The (111) surface plane of Ru3Pt intermetallic (space group Pm-3m) (8.8 Å film) was studied in GGA-PBEsol, where its work function Φ equals 5.30 eV.
The (010) surface plane of AlNbO4 (aluminum niobium oxide) (space group Pbcn) (11.3 Å film) was studied in r²SCAN, where its electron affinity χ equals 3.91 eV.
A two-dimensional (2D) nanosheet of HfZrTiS6 (hafnium zirconium titanium sulfide) (space group R3) (1 layer) was studied in LDA (remark: doubtful: it includes the strain energy of another functional's geometry), where its heat of formation equals -1.65 eV atom⁻¹.
The neutral B vacancy in c-BP (54-atom cell, P-rich) was studied in rSCAN (remark: doubtful: it includes the strain energy of another functional's geometry), where its E_f equals 3.11 eV.